First-principles data

the aqueous cleavage of the Si-O bond of SiH2(GeH3)-OH (a cluster model of SiGe) by OH⁻, 3 further explicit waters, etchant at 1 mol/L, associative path / ωB97M-V/SMD//B3LYP-D4 (remark: this method missed its lab check; the change with temperature is unreliable) / maximum Gibbs energy rise from the reactants or any minimum to a later transition state at 80 °C: 57.8 kJ mol⁻¹ / log10 k (Eyring, per bond, k in s⁻¹, 80 °C, 1 M etchant): 4.3
CH3CHOH adsorbed on Rh(111) precovered with 1.3 hfac per nm², 1.57 nm² cell, hfac: hexafluoroacetylacetonate / RPBE//rev-vdW-DF2 (remark: the same calculation in rev-vdW-DF2 missed its lab check on clean surfaces) / ΔEf (vs. CH4(g), H2O(g), H2(g)): 2.31 eV